DFT results

r2SCAN gives SrNiPtGe2 (#119) a wavelength of the dip in reflectivity of 600 nm and a R at the reflectance dip of 36 %. r2SCAN predicts that MnCoPdAl (#216) has a Mn-3d N(EF) per eV per Mn atom of 0.22, a Co-3d N(EF) per eV per Co atom of 0.18, a Pd-4d N(EF) per eV per Pd atom of 0.088 and an Al-3p N(EF) per eV per Al atom of 0.22. r²SCAN+rVV10 predicts that U(BH4)4 (#63) has an abs(m_spin) on U (SOC) of 1.60 Bohr magnetons and a net μ_spin (SOC) of 1.93 μB per formula unit. r²SCAN+rVV10 gives ordered Mg0.75Cd0.25Se (#215) a shear modulus G of 16.4 GPa, an elastic modulus of 44.4 GPa, a ν of 0.36, a mass per unit volume of 3.91 g/cc, a bulk modulus of 51.4 GPa and an elastic anisotropy (universal index) of 1.3.